DFT results

4L GaS (AbbA/BaaB/AbbA/BaaB), stacking order: bottom → top, anions: uppercase by rev-vdW-DF2 with spin-orbit coupling (remark: not checked against measurements) -> layer-resolved CBM weight (layer 1, numbered bottom to top) 19 %, layer-resolved CBM weight (layer 2, numbered bottom to top) 31 %, layer-resolved CBM weight (layer 3, numbered bottom to top) 31 %, layer-resolved CBM weight (layer 4, numbered bottom to top) 19 %